Calculated properties

formula  space group  case  method  result
Sc5C3As  #63  -  DFT (r2SCAN)  density 4.01 g/cm³; energy above competing phases 12 meV/atom; cohesive energy 5.95 eV/atom; states at Fermi level 0.05 per eV per atom
V5Mn2Zn3  Pmm2  -  DFT (r2SCAN)  density 6.88 g/cm³; energy above competing phases 40 meV/atom; cohesive energy 3.53 eV/atom; states at Fermi level 0.60 per eV per atom
ZnRh2SiS6  #163  -  r²SCAN+rVV10  density 4.73 g/cm³; energy above competing phases 77 meV/atom; cohesive energy 4.33 eV/atom
Th3IrO4H5  #123  NSP calculation  r²SCAN+rVV10  density 10.88 g/cm³; cohesive energy 6.03 eV/atom; states at Fermi level 0.059 per eV per atom
Nb2MoO7  #15  -  r²SCAN+rVV10  density 5.58 g/cm³; energy above competing phases 46 meV/atom; cohesive energy 6.60 eV/atom; states at Fermi level 0.11 per eV per atom
LaY2GaO6  #8  -  DFT (r2SCAN)  density 5.68 g/cm³; energy above competing phases 33 meV/atom; cohesive energy 6.60 eV/atom
HfNbCu2  #49  NSP calculation  DFT (r2SCAN)  density 10.55 g/cm³; cohesive energy 5.24 eV/atom; states at Fermi level 0.684 per eV per atom
Na3Cu4O8  C2/m  -  DFT (r2SCAN)  density 4.21 g/cm³; energy above competing phases 71 meV/atom; cohesive energy 3.73 eV/atom; states at Fermi level 0.37 per eV per atom
Bi2SiS5  P-1  -  r²SCAN+rVV10  density 4.94 g/cm³; energy above competing phases 4 meV/atom; cohesive energy 3.72 eV/atom
La2CoSb3  #11  -  r²SCAN+rVV10  density 6.88 g/cm³; energy above competing phases 83 meV/atom; cohesive energy 4.60 eV/atom; states at Fermi level 0.39 per eV per atom
Al2ZrS5  Cmcm  -  r²SCAN+rVV10  density 2.61 g/cm³; energy above competing phases 72 meV/atom; cohesive energy 4.99 eV/atom
SiP2N4S  #59  -  r²SCAN+rVV10  density 2.38 g/cm³; energy above competing phases 309 meV/atom; cohesive energy 4.64 eV/atom
Nb3Mn3C  Fd-3m  no spin  DFT (r2SCAN)  density 8.23 g/cm³; cohesive energy 5.33 eV/atom; states at Fermi level 1.196 per eV per atom
BiMnF6  #2  -  r²SCAN+U+rVV10  density 5.80 g/cm³; energy above competing phases 37 meV/atom
La10CoPdBi10  #81  -  DFT (r2SCAN)  density 7.98 g/cm³; energy above competing phases 69 meV/atom; cohesive energy 4.38 eV/atom; states at Fermi level 0.20 per eV per atom
Ga2SnVO4  P1  -  r²SCAN+U+rVV10  density 5.81 g/cm³; energy above competing phases 79 meV/atom; states at Fermi level 0.08 per eV per atom
Y2CoSe2F4  #2  -  r²SCAN+rVV10  density 5.32 g/cm³; energy above competing phases 67 meV/atom; cohesive energy 5.61 eV/atom; states at Fermi level 0.07 per eV per atom
HfAgSn2  #5  NSP calculation  DFT (r2SCAN)  density 10.23 g/cm³; cohesive energy 4.08 eV/atom; states at Fermi level 0.365 per eV per atom
BaTi4Cu2  #136  -  DFT (r2SCAN)  density 5.34 g/cm³; energy above competing phases 288 meV/atom; cohesive energy 3.89 eV/atom; states at Fermi level 0.42 per eV per atom
Fe4Ni2Pt  I41/amd  -  DFT (r2SCAN)  density 10.48 g/cm³; energy above competing phases 23 meV/atom; cohesive energy 4.96 eV/atom; states at Fermi level 0.62 per eV per atom
GaTi2SiN5  C2/c  -  DFT (r2SCAN)  density 4.59 g/cm³; energy above competing phases 91 meV/atom; cohesive energy 5.81 eV/atom
Ni2Pd16B3  #12  -  DFT (r2SCAN)  density 10.70 g/cm³; energy above competing phases 41 meV/atom; cohesive energy 4.61 eV/atom; states at Fermi level 0.36 per eV per atom
AuTiS2  #166  -  r²SCAN+rVV10  density 6.92 g/cm³; cohesive energy 4.78 eV/atom; states at Fermi level 0.385 per eV per atom
LaNbSe4  #2  -  r²SCAN+rVV10  density 6.19 g/cm³; energy above competing phases 75 meV/atom; cohesive energy 5.09 eV/atom; states at Fermi level 0.16 per eV per atom